Simulation summary

DD-RSH-CAM gives Dy-site vanadium in cubic Dy2O3 (24d site, 6-fold O coordination, mean distance 2.28 Å) a closest vanadium–oxygen distance, charge state -1 of 2.20 Å and an off-center displacement of V (charge state -1) of 0.03 Å.